Computed values

Task: estimate the r2SCAN with independent particles and HSE06's gap result for Al2Te5 (C2/m, No. 12).
Answer: polarization-dependent absorption edge shift 0.08 eV, high-frequency dielectric constant ε_∞ in the independent-particle approximation 11.54, theoretical maximum solar cell efficiency for a film 500 nm thick 18.0 % and α(589 nm) 17.86 per μm

Q: What does r2SCAN+DMFT at 600 K with a fixed double counting, paramagnetic, with an assumed rate for phonons give for Fe6W6C (Fd-3m, No. 227)?
A: The DMFT resistivity at 600 K is 72 uOhm cm.